compound, symmetry, system, theory, result
Rh-Al compound RhAl2, I4/mmm, -, SCAN, mean density of states in a window of roughly ±0.2 eV centred on E_F 0.273 states/eV per atom; Fermi-surface average of v_F 6.269 10⁵ m/s
Mo-Cr-In compound MoCr4In, F-43m, using the MoCr4Al cell parameters, optPBE-vdW, mean density of states in a window of roughly ±0.2 eV centred on E_F 0.686 states/eV per atom
AuAg4, I4/m, -, WC, mean density of states in a window of roughly ±0.2 eV centred on E_F 0.267 states/eV per atom
Pd-Rh-Cu compound Pd2Rh2Cu, Cmcm, -, HSE06, mean density of states in a window of roughly ±0.2 eV centred on E_F 0.992 states/eV per atom